Simulation summary

Task: estimate the optB86b-vdW result for CaAgAs (I4/mmm, no. 139).
Answer: density of states within about 0.2 eV of the Fermi energy 0.460 states/eV per atom

Q: What does DFT (r2SCAN) give for Cu7Si (Fm-3m, no. 225) (remark: doubtful: the k-mesh, or the interpolation on it, may be too coarse)?
A: The density of states within about 0.2 eV of the Fermi energy is 0.255 states/eV per atom.

Q: What does TPSS give for SrIrSi (P4/nmm, no. 129)?
A: The density of states within about 0.2 eV of the Fermi energy is 0.526 states/eV per atom.

Q: What does DFT (r2SCAN) give for Mg3ZrRh4 (P4/mmm, no. 123)?
A: The density of states within about 0.2 eV of the Fermi energy is 0.356 states/eV per atom.

Q: What does OFR2 give for RuRh2Pt (I4/mmm)?
A: The density of states within about 0.2 eV of the Fermi energy is 1.135 states/eV per atom and the average vF is 4.625 10⁵ m/s.

Task: estimate the DFT-PBEsol result for Rh3P2 (P-4m2, no. 115).
Answer: density of states within about 0.2 eV of the Fermi energy 0.500 states/eV per atom, Drude plasma energy ħω_p averaged over directions 3.680 eV, ħω_p,ab 3.518 eV, Drude plasma energy ħω_p along the c axis 3.985 eV, directionally averaged resistivity–mean free path product 14.79 10⁻¹⁶ Ω m² and product of resistivity and electron mean free path in the ab plane 15.50 10⁻¹⁶ Ω m²

Task: estimate the optB86b-vdW result for ordered Hf0.5Ti0.25Zr0.25N (P2/m, no. 10) (with the lattice vectors of Hf2TiNbN4).
Answer: density of states within about 0.2 eV of the Fermi energy 0.353 states/eV per atom

Task: estimate the sX-LDA result for indium (In) (Cmcm, no. 63) (remark: doubtful: the k-mesh, or the interpolation on it, may be too coarse).
Answer: density of states within about 0.2 eV of the Fermi energy 0.439 states/eV per atom